formula & space group & case & method & remark & result \\
\hline
SnTa3S6 & P63/mcm, #193 & -0.8% (11-20) biaxial strain & MACE-MPA-0 (machine-learned potential) & - & strain energy Es 1.088 meV per atom; average in-plane stress (σxx + σyy)/2 (tensile > 0) -1.011 GPa \\
Al4As3P & P-43m, #215 & - & DFT-PBE & - & harmonic mean of the directional hole effective masses 0.254 m₀; G_VRH 41.52 GPa; aggregate Young's modulus Y (VRH) 104.2 GPa; single-crystal elastic constant C11 109.0 GPa; single-crystal elastic constant C12 51.93 GPa \\
AuInO3 & C2/c & -3% biaxial strain in the (010) plane, other dimensions held & PET-MAD-S 1.6 (machine-learned potential) & - & strain energy Es 19.29 meV per atom; average in-plane stress (σxx + σyy)/2 (tensile > 0) -8.312 GPa \\
GaB3N2P2 & Cm, #8 & - & r²SCAN+rVV10 & - & calculated electronic band gap 0.00 eV \\
CuAu-I GaAlAs2 & - & uniaxial strain ∥ [100]: -1% & PET-OMAD-S+D3(BJ) (machine-learned potential) & - & strain energy Es 0.690 meV per atom; tension-positive uniaxial stress -1.011 GPa \\
Al8YK & C2/m, #12 & - & DFT (r2SCAN) & - & density of states within about 0.2 eV of the Fermi energy 0.240 states/eV per atom \\
Mo2WTaSe8 & Pmm2, #25 & +1% (010) biaxial strain & PBE+D3(BJ) & - & a-axis lattice constant 3.351 angstrom; b-axis length 12.58 angstrom; cell length c 5.811 angstrom; crystal density 8.056 g/cm3; mean nearest-neighbor separation 2.547 angstrom; min. Ta–1NN distance 2.571 angstrom \\
NbTaSc2O8 & I-4, #82 & - & r²SCAN+rVV10 & - & conduction-band effective mass 2.38 m₀ \\
B1 HfC & - & - & DFT (LDA) & - & density of states within about 0.2 eV of the Fermi energy 0.144 states/eV per atom \\
PbAs2O6 & P-31m & at 2.5 GPa & PET-OMat-S (machine-learned potential) & - & volume 13.0 A^3/atom \\
delafossite ScCuO2 & R-3m & +0.75% shear strain between [11-20] and [1-100] & DFT-PBEsol & doubtful & conduction-band effective mass 0.65 m₀ \\
ZrHfO4 & I41/a, #88 & - & DFT (LDA) & - & formation energy per atom -3.82 eV per atom \\
Al4P3As & R3m, #160 & - & DFT-PBEsol & - & single-crystal elastic constant C13 44.50 GPa; single-crystal elastic constant C33 159.9 GPa; single-crystal elastic constant C44 38.79 GPa \\
KSbS2 & R-3m & - & DFT (LDA) & - & formation energy per atom -0.82 eV per atom \\
NbVLi2O6 & R-3, #148 & in the Li2TaNbO6 lattice & DFT-PBEsol & doubtful: a control may not isolate what it is meant to, or may not be quite as described & mean nearest-neighbor separation 1.947 angstrom; ⟨d⟩ from the V site to its 6 NNs 1.892 angstrom \\
Be4TeO7 & F-43m, #216 & -1.5% (111) biaxial strain & HSE06@PBE & - & calculated electronic band gap 3.46 eV \\
W2SSe3 & - & sheet, +2% uniaxial strain in its plane, at right angles to a shortest lattice vector & SCAN & - & harmonic mean of the directional hole effective masses 0.382 m₀; strain energy Es 4.671 meV per atom; uniaxial stress (tension positive) 2.486 N/m \\
SnZrCa2O6 & P4/mmm, #123 & - & DFT-PBEsol & - & crystal density 4.788 g/cm3; mean nearest-neighbor separation 2.184 angstrom; a-axis lattice constant 4.072 angstrom; cell length c 8.076 angstrom; ⟨d⟩ from the Ca site to its 12 NNs 2.871 angstrom \\
Al7Co3Mg3 & P63/mmc, #194 & - & DFT-PBE & - & highest spin magnetic moment among all atomic sites 0.000 μ_B \\
Al2GaInP4 & Cm, #8 & - & DFT (LDA) & - & formation energy per atom -0.47 eV per atom \\
HfFe2CaO6 & R32, #155 & - & DFT-PBEsol & - & density of states within about 0.2 eV of the Fermi energy 0.488 states/eV per atom; degree of spin polarisation around EF -67.00 %; highest spin magnetic moment among all atomic sites 2.519 μ_B \\
SnGe6Pb & Pm, #6 & -1% (100) biaxial strain & DFT-PBE & - & longest Pb–neighbour distance in the first coordination sphere 2.734 angstrom; relative change in the (100) interplanar spacing 0.524 % \\
V2WNbO8 & P2/m, #10 & uniaxial strain ∥ [100]: +2% & revPBE & - & density of states within about 0.4 eV of the Fermi energy 0.476 states/eV per atom; degree of spin polarisation around EF 73.42 %; highest spin magnetic moment among all atomic sites 1.667 μ_B \\
SnHfSeS3 & - & ultrathin sheet, uniaxial strain εyy = -1.6%, y in-plane and ⊥ shortest lattice vector & hybrid DFT (HSE06) & - & calculated electronic band gap 0.95 eV \\